r2SCAN+rVV10 with HSE06 band edges gives the ScS(100)/Mg$_3$Sb$_2$(10$\bar{1}$1) contact (remark: this method failed a lab check: a barrier's change between two metals on one substrate) an electron barrier of -0.168 eV and a hole barrier of 0.686 eV.